Simulation summary

1. clean AlN(000-1)-2×2 with Al adatoms, reaction H2O(g) → OH* + H* (dissociative adsorption; OH goes to the Al adatom and H to the N rest atom) at an adatom and the nearest rest atom (bare Al and bare N), 1.00 nm² cell: r2SCAN+rVV10 R(O-Al) in the transition-state geometry, new bond 1.96 angstrom, R(H-N) in the transition-state geometry, new bond 1.71 angstrom, d(O–H) at the TS (bond cleaved) 1.09 angstrom, minimum possible magnitude of the imaginary frequency at the saddle point 140 cm-1